Simulation summary

Cr₃Nb₃C₄ (space group P4mm, #99), under 2.5 GPa by SCAN => net magnetization 0.81 μB/atom